[r2SCAN+rVV10 with HSE06 band edges] Ga5As3Se3 in Pmm2, As vacancy, site 2g at 0 0.17 0.76 (remark: further charges may be stable): (+1/−1) charge transition level above the VBM = 0.48 eV, (+1/−1) charge transition level below the CBM = 0.99 eV, (−1/−2) charge transition level above the VBM = 1.25 eV, (−1/−2) charge transition level below the CBM = 0.22 eV, (−2/−3) charge transition level above the VBM = 1.37 eV, (−2/−3) charge transition level below the CBM = 0.10 eV
[hybrid DFT (HSE06)] Hg2CdS3 in Cc, No. 9, vacancy on the sulfur sublattice (V_S), Wyckoff position 4a (0.37, 0.42, 0.12) (remark: further charges may be stable): (+2/+1) charge transition level above the VBM = 0.94 eV, (+2/+1) charge transition level below the CBM = 0.02 eV, (+1/0) charge transition level above the VBM = 0.95 eV, (+1/0) charge transition level below the CBM = 0.00 eV
[r2SCAN with HSE06 band edges] Y3ScO6 in Ia-3, No. 206, interstitial scandium (Sc_i): (+3/+2) charge transition level above the VBM = 3.72 eV, (+3/+2) charge transition level below the CBM = 1.65 eV, (+2/+1) charge transition level above the VBM = 4.44 eV, (+2/+1) charge transition level below the CBM = 0.92 eV, (+1/0) charge transition level above the VBM = 4.61 eV, (+1/0) charge transition level below the CBM = 0.76 eV
[hybrid DFT (HSE06)] iridium disulfide (IrS2) in Pnma, No. 62, phosphorus at the sulfur position (P_S), Wyckoff 4c, x = 0.26, y = 0.25, z = 0.68: (0/−1) charge transition level above the VBM = 0.05 eV, (0/−1) charge transition level below the CBM = 1.08 eV
[r2SCAN with HSE06 band edges] Cu2HgSiSe2S2 in Fmm2, No. 42, lithium at the mercury position (Li_Hg): (0/−1) charge transition level above the VBM = 0.04 eV, (0/−1) charge transition level below the CBM = 1.28 eV
[r2SCAN+rVV10 with HSE06 band edges] Li3TlTiS4 in P-43m, No. 215, titanium antisite on the lithium site (Ti_Li): (+3/+2) charge transition level above the VBM = 0.25 eV, (+3/+2) charge transition level below the CBM = 3.36 eV, (+2/+1) charge transition level above the VBM = 0.91 eV, (+2/+1) charge transition level below the CBM = 2.70 eV, (+1/0) charge transition level above the VBM = 2.61 eV, (+1/0) charge transition level below the CBM = 1.00 eV
[r2SCAN with HSE06 band edges] dicalcium aluminate (Ca2Al2O5) in Ima2, No. 46, calcium antisite on the aluminum site (Ca_Al), Wyckoff position 4a (0, 0, 0.49) (remark: further charges may be stable): (0/−1) charge transition level above the VBM = 1.16 eV, (0/−1) charge transition level below the CBM = 4.14 eV
[r2SCAN with HSE06 band edges] inverse spinel magnesium orthostannate in Imma, No. 74, interstitial oxygen (O_i) (remark: further charges may be stable): (+1/0) charge transition level above the VBM = 1.51 eV, (+1/0) charge transition level below the CBM = 2.97 eV, (0/−1) charge transition level above the VBM = 3.80 eV, (0/−1) charge transition level below the CBM = 0.68 eV, (−1/−2) charge transition level above the VBM = 3.95 eV, (−1/−2) charge transition level below the CBM = 0.53 eV
[r2SCAN+rVV10 with HSE06 band edges] ordered GeSe0.875S0.125 in P-1, No. 2, interstitial sulfur (S_i) (remark: further charges may be stable): (0/−2) charge transition level above the VBM = 0.90 eV, (0/−2) charge transition level below the CBM = 0.51 eV
[r2SCAN with HSE06 band edges] SrSnTeO6 in P312, Sn vacancy: (−3/−4) charge transition level above the VBM = 4.53 eV, (−3/−4) charge transition level below the CBM = 0.06 eV
[DFT (r2SCAN)] cubic indium(III) oxide, carbon–molybdenum complex (C_O–Mo_In) (remark: a level of C_O–Mo_In may be missing): (+3/+1) charge transition level above the VBM = 1.03 eV
[DD-RSH-CAM] CsCdP3O9 in Pnma, Cs on Cd's site (remark: further charges may be stable): (0/−1) charge transition level above the VBM = 2.79 eV, (0/−1) charge transition level below the CBM = 6.77 eV